First-principles data

formula, space group, theory, formation energy [eV per atom]
Hf3 Ru1 Zn2, "P4/mmm, no. 123", DFT-r2SCAN, -0.43
Ca2P, I4/mmm, r2SCAN+rVV10, -1.07
Al12 Ga1 Mg16, "I-43m, no. 217", DFT-r2SCAN, 0.00
Ba2 F8 Re1, "C2/m, no. 12", DFT-r2SCAN, -3.37
I6 Li2 Mn1 Pb1, "R3, no. 146", r2SCAN+U+rVV10, -0.98
NiCo4VS8, R3m, DFT-r2SCAN, -0.64
Rb2Li2TiSe4, P42/mcm, r2SCAN+rVV10, -1.47
K1 Sb1 Zn1, "P-6m2, no. 187", r2SCAN+rVV10, -0.49